Simulation summary

OFR2 run on TiTaAl2 [P2/m] (remark: doubtful: it includes the strain energy of another functional's geometry) finished: formation energy from the elements = -0.1 eV per atom
BEEF-vdW run on Hg3ZnSeTe3 [Pm] finished: formation energy from the elements = -0.1 eV per atom